- hafnium(IV) fluoride (HfF4) in C2/c: r2SCAN meta-GGA calculated min. direct gap (incl. SOC) 6.25 eV
- SrCuSn6 intermetallic in P4/mmm, 119Sn Mössbauer spectrum: r2SCAN meta-GGA average isomer shift relative to CaSnO3 or SnO2 2.65 mm/s
- ordered K1.5Li0.5PdO3 in C2/m: r2SCAN meta-GGA electron effective mass in a direction tilted 19 degrees from the a axis 1.6 m_0, electron effective mass m_e* along the b direction 2.6 m_0, electron effective mass along a direction 19° from the reciprocal axis c* 10 m_0
- cesium copper magnesium fluoride (CsCuMgF6) in Imma: r2SCAN meta-GGA avg. Bader charge (Cs) 0.95 e, avg. Bader charge (Cu) 1.78 e, avg. Bader charge (Mg) 1.80 e, avg. Bader charge (F) -0.75 e
- Cu3Al in P4/mmm: r2SCAN meta-GGA modulus of rigidity (G) 44.3 GPa, Young's modulus of elasticity 121 GPa, transverse contraction ratio 0.37, D_calc 7.48 g cm⁻³, modulus of hydrostatic compression 152 GPa, universal anisotropy index A^U 9.1; vs lab value: Cu3Al (bcc, Im-3m): Young's modulus = 81.4 GPa (polycrystal, 873 K)
- Ba4Ag5Au2 in P2/m: r2SCAN meta-GGA avg. Bader charge (Ba) 1.27 e, avg. Bader charge (Ag) -0.65 e, avg. Bader charge (Au) -0.91 e
- ordered CaIn0.5Ga0.5 in Fm-3m: r2SCAN meta-GGA Drude plasma frequency 6.33 eV, rms electron group velocity at E_F 9.66 ×10⁵ m/s, ρλ 12.2 ×10⁻¹⁶ Ω m²
- YTaIr in Imma: r2SCAN meta-GGA ε_2^inter(3 eV) 16, ε_2^inter(5 eV) 9.4
- CuAu3Zn2 intermetallic in Cmmm: r2SCAN meta-GGA avg. Bader charge (Cu) 0.35 e, avg. Bader charge (Au) -0.55 e, avg. Bader charge (Zn) 0.64 e
- silver chromium sulfide (Ag3CrS4) in I-42m: HSE06 hybrid DFT calculated single-spin-channel band gap 2.65 eV
- BaCoPaO5 in C2/c: r2SCAN+U magnitude of the spin contribution to the cobalt magnetic moment in the presence of SOC 2.86 μ_B
- KSbSeS in P-1: r2SCAN+rVV10 avg. Bader charge (K) 0.81 e, avg. Bader charge (Sb) 1.08 e, avg. Bader charge (Se) -0.89 e, avg. Bader charge (S) -1.00 e
- strontium tantalum oxide (Sr4Ta2O9) in P21/c: r2SCAN meta-GGA energy spacing of the two uppermost valence bands 0.00 eV
- potassium rhodium chloride (K2RhCl6) in Fm-3m: r2SCAN+rVV10 net magnetization 0.053 T, spin polarisation at the Fermi level -100 %
- C3H8N4O2S in P21/c: r2SCAN + spin-orbit coupling magnitude of the valence-band spin splitting 0.00 meV, coefficient α of the SOC-induced valence-band spin splitting 0.00 eV Å, conduction-electron spin splitting 0.00 meV, spin-splitting coefficient α_CB 0.00 eV Å
- Ta2NbIr3 intermetallic in Imma: r2SCAN meta-GGA ρ × λ (worst axis) 24.0 ×10⁻¹⁶ Ω m²
- K2 O12 Ta1 Te3 in R-3m: r2SCAN meta-GGA ε_2^inter(3 eV) 0.27, ε_2^inter(5 eV) 2.2
- Ba3CaPt2O9 in P-3m1: r2SCAN meta-GGA net magnetization 0.11 T, spin polarisation at the Fermi level -100 %
- potassium erbium copper sulfide (KEr2CuS4) in Cmcm: r2SCAN meta-GGA (remark: 4f levels left out) calculated minimum direct energy gap 1.33 eV
- Sc3Ag8 intermetallic in C2/m: r2SCAN meta-GGA absorption cross section per unit volume of a small sphere in water from 400 to 700 nm 21 μm²/μm³, absorption cross section per unit volume of a small sphere in water from 700 to 1350 nm 5.7 μm²/μm³
- ZnSe2O5 in C2/c: r2SCAN meta-GGA distance to the convex hull 7 meV/atom, energy of cohesion 3.60 eV per atom, D_calc 4.70 g cm⁻³
- Ba2Al3O6F in P-1: r2SCAN meta-GGA energy spacing of the two uppermost valence bands 0.04 eV
- ordered Hf0.5Zr0.5GeO4 in I-4m2: r2SCAN meta-GGA bulk modulus B 217 GPa
- calcium bismuth oxide (Ca2Bi10O17) in Cm: r2SCAN meta-GGA electronic band gap at the r2SCAN level without SOC 2.27 eV